First-principles data

formula; symmetry; system; functional; remark; result
LaPtInGa2; P4/nmm, No. 129; (100)-oriented surface, 6.6 Å thick; optB88-vdW; -; work function 4.13 eV
Ge4RuP4; P1, No. 1; -; PBEsol+DMFT; -; "largest lasting moment of a d shell in the paramagnet 0.000 μB; largest instantaneous moment of a d shell 1.355 μB"
Sr2ZnO3; Pnma, No. 62; bromine replacing oxygen (Br_O) (site 1 of 3), 1 out of 24; HSE06; -; "computed widest gap near the Fermi level 3.785 eV; computed gap between filled and empty levels 0.000 eV"
TaMoS3Se; Pmc2_1, No. 26; two-dimensional (2D) nanosheet, 2 layers thick; r2SCAN+D3(BJ); -; density of states within about 0.2 eV of the Fermi level 0.382 states/eV per atom
barium copper sulfur fluoride; P4/nmm, No. 129; (100)-oriented surface, 8.1 Å thick; HSE06; -; electron affinity 1.46 eV
Mg2Au2Ag; P4/mbm, No. 127; (101)-oriented surface, 11.9 Å thick; HISS; -; work function 3.72 eV
MnPt6Ni5; P2/m; (001) surface, 12.9 Å film; r2SCAN; -; net magnetic moment 0.88 μB/atom
ordered Cd0.5Hg0.5Se0.75Te0.25; P3m1, No. 156; arsenic replacing selenium (As_Se) (next to 1 Cd and 3 Hg), 1 out of 12; vdW-DF2; doubtful: it includes the strain energy of another functional's geometry; substitution energy 1.38 eV